Calculated properties

* gaseous MoI5, name: molybdenum pentaiodide: ωB97M-V//ωB97X-D3(BJ) Mo 4d share of the extra electron's orbital in the relaxed anion 62 %, I 5p share of the extra electron's orbital in the relaxed anion 36 %, root-mean-square radius of the extra electron's orbital in the relaxed anion 2.0 Å
* molybdenum phosphide (MoP) in P6̄m2, substrate-free layer, 1.11 nm thick, parallel to the (0001) plane, 7 atomic layers thick, Mo-terminated top and bottom, top side covered with 5.5 ordered F adatoms per nm², current in the [112̄0] direction at 300 K: RPBE on rescaled r2SCAN geometries (remark: not checked against measurements; functionals differ widely on its moments) ballistic conductance per width 7.92 G₀/nm, ballistic conductance per cross-sectional area 0.548 ×10¹⁵ S/m², ratio to the bulk's ballistic conductance per area 0.907, ratio to the bulk's conductivity (at the same constant relaxation time) 0.371, ratio to the clean film's ballistic conductance (along the same crystal direction) 0.858